Simulation summary

1. decomposition of SiCl4* into SiCl3* and Cl* over Ni/Si-terminated NiSi(010) (lattice constants ordered b < a < c): harmonic transition-state theory on RPBE//rev-vdW-DF2 (remark: the reactant is unbound in this method, so this means little) log10 of the forward rate constant in s⁻¹ at 200 °C 3.6, log10 of the forward rate constant in s⁻¹ at 300 °C 5.1, log10 of the forward rate constant in s⁻¹ at 400 °C 6.2
2. single Hf atom on freestanding monolayer h-BN with a divacancy: RPBE on r2SCAN+rVV10 geometries (remark: not checked against measurements; leaving the opening costs more) through-sheet diffusion barrier from where the atom lands 1.23 eV